First-principles data

Calculations on a B atom (in B2H5; bonded to 4 H and B) of reacted B2H6 (split into B2H5 (on O) and H (on Ga)) on amorphous InGaZnO4 bearing 6.9 OH groups per square nanometer (coverage 0.86 per nm²) with r2SCAN ΔSCF on r2SCAN+rVV10 geometries (remark: not checked against measurements; one small patch, and a learned potential made the glass; the surface is metastable, as it has a lower form; other products may be lower) yield a BE(B 1s) − BE(B 1s, B bonded to 4 H and B in B2H6 gas) of -2.08 eV, an initial-state B 1s binding energy shift with respect to B bound to 4 H and another B in gaseous B2H6 of -0.55 eV and a final-state contribution to the B 1s core-level shift relative to B bonded to 4 H and B in gas-phase B2H6 of -1.53 eV.
With HSE06 on r2SCAN geometries, we obtain for an O atom (bonded to 3 In and 1 Zn; 2.96 Å from the defect) at interstitial H (charge -1; as a hydroxyl; nearest metals Zn at 2.4 Å, In at 2.5 Å, In at 2.6 Å, In at 2.9 Å and In at 3.1 Å) in amorphous In-Ga-Zn-O (In:Ga:Zn = 5:1:3) (remark: such values missed their lab check; a learned potential made the glass; it may ionize in a larger cell; metals trap two of the electrons, and in HSE06 such forms are almost never as stable as charge +1; includes a lasting rearrangement of the glass) a ¹⁷O C_Q of -1.81 MHz.